- Ge3 Si1 [C2/m, monoclinic]: GW (G0W0@PBE) (remark: doubtful: the step to a band edge, which was taken from another method's bands, may not hold here) calculated band gap 0.76 eV